Crystal; Space group; Theory; E_form [eV atom⁻¹]
barium bismuth antimonide Ba4BiSb; Cmcm; DFT (PBE); -0.82